1. bare wurtzite ZnO(10-10), C atom (in CH3Al; bonded to 3 H and Al) of the adsorbed product of the step AlMe2* → AlMe* + Me* (earlier: AlMe3 monomer dissociates at its bond to Me), coverage 0.75 per nm²: r2SCAN+rVV10 (remark: the product may have lower forms) shortest C–H bond 1.09 Å, longest C–H bond 1.10 Å, C–Al bond length 1.98 Å, height h above the top non-H atom of the adsorbate-free slab 2.0 Å
2. amorphous In-Ga oxide (In:Ga = 3:1), O atom (bonded to 3 In and 1 Ga; 2.88 Å from the defect) at interstitial H (charge -1; as a hydroxyl; nearest metals In at 2.4 Å, Ga at 2.6 Å, In at 2.6 Å, In at 2.7 Å and In at 2.8 Å): r2SCAN meta-GGA (remark: not checked against measurements; a learned potential made the glass; it may ionize in a larger cell; metals trap two of the electrons, and in HSE06 such forms are almost never as stable as charge +1; without the cell's charged background, about 0.2 eV higher per unit of positive charge; with the core hole its sign may differ) initial-state O 1s core-level binding energy shift relative to the O average in the defect-free film -0.44 eV, initial-state O 1s core-level binding energy shift relative to the same atom in the defect-free structure -0.23 eV
3. GaAl₃P₄ (gallium aluminum phosphide) [P4̄3m], Ba substituting for Al, an ordered alloy: r2SCAN with HSE06 band edges + a polaron self-interaction correction (remark: this method missed its lab check) acceptor ionization energy (0/-) 1.18 eV, Ec − ε(0/-) 1.12 eV
4. polar Pca2₁ phase of HfO₂ with 6.25 cat.% Sc and compensating vacancies on 1.56% of O sites, (111) film at +3% biaxial strain, one quasi-random Hf30Sc2O63 cell, uniform polarization reversal with the polar and spacer layers swapping roles: HSE06 on r2SCAN+rVV10 geometries calculated electronic band gap (at the transition state) 5.43 eV
5. gas-phase ligand exchange SiH(N(CH3)2)3 + Zn(C2H5)2 → SiH(CH2CH3)(N(CH3)2)2 + Zn(N(CH3)2)(C2H5): ωB97X-D3(BJ) length of the newly formed Si–C bond in the first product 1.87 Å, Si-C Mayer BO (bond formed, product 1) 1.07, Hirshfeld stockholder charge on the first product's silicon atom 0.40 e, Zn-N bond length in the second product (bond formed by the reaction) 1.82 Å, MBO of the newly formed Zn–N bond in product 2 0.98, Hirshfeld partial charge q(Zn) in the second product 0.50 e
6. O vacancy with 2 N in place of 2 O beside it near the interface of amorphous Al2O3 on monolayer MoS2, 1.5 Å into the amorphous Al2O3 from interface 1: TASK (remark: one site in one model; includes a wider rearrangement of the stack; the same calculation in HSE06 missed its lab check) energy separation from the monolayer MoS₂ VBM up to the (+1/0) transition level 1.16 eV
7. monoclinic ZrO₂, C substituting for O neighboring Ca substituting for Zr, charge -2, at a 3-fold site of O, C1 symmetry, atom: the defect's C, with 1 O and 3 Zr as neighbours: r2SCAN meta-GGA highest single-atom vibrational wavenumber with all other atoms frozen 725 1/cm, Einstein wavenumber along the intermediate principal axis (all other atoms fixed) 457 1/cm, Einstein-oscillator wavenumber ν̃_E for one atom vibrating along its axis of smallest force constant in an otherwise rigid lattice 447 1/cm
8. alpha-quartz GeO2 [P3121], P on Ge's site next to Y on Ge's site, charge +1, spin 1/2, about C1 symmetry, nucleus: Ge with 4 O at 1.74 Å, 3.68 Å from the atom with the most spin: DD-PBE0 on HSE06 geometries (remark: a lower, rearranged state exists) ⁷³Ge NQCC (eQV_zz/h) 11.9 MHz, Voronoi atomic spin population ρ 0.000 electrons
9. SiO₂(101) (α-cristobalite, 4.9 single silanols/nm²), band of the Mg-O stretch of OH2 bonded to Mg (one mode per cell) at the reacting site before the step Mg-O-H* + HfCl4 → Mg-O-HfCl3* + HCl (earlier: MgCp2 binds at O-H and loses Cp as CpH, then H2O replaces the grafted group's Cp with OH, releasing CpH), 1.6 nm² cell: r2SCAN+rVV10 (remark: other bonds also changed, which the equation doesn't show) d_avg of the bonds involved in the stretching mode 1.992 Å, longitudinal interatomic force constant (Cartesian IFC) of the bond 6.4 eV/Å²
10. a shorted capacitor of tetragonal (P4mm) PbTiO3 (001) on SrO-ended SrRuO3(001) and under Ir(001), 17 cation planes thick, ending in TiO2, cubic perovskite SrRuO3 and fcc Ir strained to fit the film, abrupt single-domain model: r2SCAN+rVV10 (remark: not checked against measurements) lower principal strain of the bottom electrode to fit the film (positive if tensile) -1.0 %, higher principal strain of the bottom electrode to fit the film (positive if tensile) -1.0 %, lower principal strain of the top electrode to fit the film (positive if tensile) 0.8 %, higher principal strain of the top electrode to fit the film (positive if tensile) 0.8 %
11. Fe-doped zinc-blende GaN (8.33% of cations replaced), stress-free, one quasi-random Ga44Fe4N48 cell: r2SCAN+rVV10 (remark: an electronic state is unsure) average AIM (Bader) charge of Ga 1.65 e, average AIM (Bader) charge of Fe 1.53 e, average AIM (Bader) charge of N -1.64 e
12. zinc blende SiGe [F4̄3m], B substituting for Si neighboring a Si vacancy, an ordered alloy, net spin 2 μB at charge -1 and 1 μB at charge -2: HSE06 + one-dimensional multiphonon theory (remark: the spin is unsure; the pair isn't bound at some charges; from an extrapolated curve; other routes probably dominate; such values missed their lab check badly, and real capture can be far faster) direct nonradiative multiphonon hole capture cross section at room temperature, initial charge state -2 4.7e-20 cm², direct nonradiative multiphonon hole capture cross section at T = 150 K, initial charge state -2 2.2e-24 cm², direct nonradiative multiphonon hole capture cross section at T = 450 K, initial charge state -2 3.6e-18 cm², hole trapping coefficient at room temperature via direct multiphonon emission, trap charge state -2 prior to capture 8.1e-13 cm³/s, Ea of the hole-capture cross-section σp(T) around 300 K (initial charge state q = -2) 0.32 eV